Calculated properties

DFT (r2SCAN) gives CsCl-type MnZn a density of states within about 0.4 eV of the Fermi level of 0.397 states/eV per atom and a largest spin moment on one atom of 3.829 μB. In experiments on Mn0.50Zn0.50 (alloy, β1, CsCl type, Pm-3m), the ordered moment is 3.4 μB (for Mn, canted, total Mn moment, neutron diffraction).
DFT (r2SCAN) gives ordered Ta0.25Nb0.75C (space group Pmm2, no. 25) a density of states within about 0.4 eV of the Fermi level of 0.218 states/eV per atom.
optB88-vdW gives NbW3Se6Te2 (space group Pm, no. 6) (uniaxial strain ∥ [010]: -1.6%) (remark: doubtful) a density of states within about 0.4 eV of the Fermi level of 0.284 states/eV per atom.
DFT (PBE) predicts that W5MoN6 (space group P3m1, no. 156) has a density of states within about 0.4 eV of the Fermi level of 0.660 states/eV per atom.
DFT (r2SCAN) gives Ti3Fe6Sn2C (space group P-3m1, no. 164) a density of states within about 0.4 eV of the Fermi level of 0.343 states/eV per atom.
PBEsol+D3(BJ) predicts that copper aluminate spinel has a density of states within about 0.4 eV of the Fermi level of 0.489 states/eV per atom, a spin polarisation near the Fermi level of -67.90 % and a largest spin moment on one atom of 0.627 μB.
DFT (LDA) gives HgBa2Ca2Pd3O8 (space group P4/mmm) (remark: doubtful) a density of states within about 0.4 eV of the Fermi level of 0.247 states/eV per atom.
DFT (PBEsol) gives MnFeNi2 (space group Pmmm) (-3.6% biaxial strain in the (001) plane) a density of states within about 0.4 eV of the Fermi level of 1.002 states/eV per atom, a largest spin moment on one atom of 2.551 μB, an energy relative to the unstrained cell of 40.26 meV/atom and a mean in-plane stress, positive in tension of -16.86 GPa.